Calculated properties

Calculations on orthorhombic SrPbTi$_{2}$O$_{6}$ in Pmm2 with mBJ (remark: doubtful) yield a mean electron effective mass of 0.95 electron masses.
With r2SCAN, we obtain for monoclinic AlGa$_{3}$O$_{4}$ in C2 a mean electron effective mass of 0.34 electron masses.